Calculated properties

Compound; Case; Method; Remark; rms deviation of per-atom initial-state In 1s shifts from their mean [eV]; Lowest In 1s binding energy relative to the mean over In atoms (initial state) [eV]; Highest initial-state In 1s binding energy minus the mean for the same atoms [eV]
a-In-Ga-O (cation ratio In:Ga = 1:5); 12 In atoms, pristine, quenched model 6; DFT-r2SCAN; "not checked against measurements; a learned potential made the glass"; 0.19; -0.28; 0.36
amorphous In-Ga-Zn oxide (In:Ga:Zn = 3:2:1); 36 In atoms, defect-free, quenched sample 3; DFT-r2SCAN; "not checked against measurements; a learned potential made the glass"; 0.26; -0.57; 0.59